HSE06+D3 predicts that a 2D form of Re₂SSe₂Te (space group P-1) (1 monolayer) has a cleavage energy of 0.31 J m⁻².
DFT-r2SCAN gives a (11-20)-oriented surface of TaAlN₂ (space group P3m1) (thickness t = 9.3 Å) a conduction band minimum below the vacuum level of 3.23 eV.
DFT-PBEsol predicts that a substitutional Sn impurity at the Pt site (SnPt) in L10 CoPt (space group P4/mmm) (1 out of 16) has a ΔE_sub of 0.11 eV.
HSE12s gives the (11-20) surface of CuIrS2 (space group R-3m) (14.3 Å film) a theoretical band gap of 1.23 eV.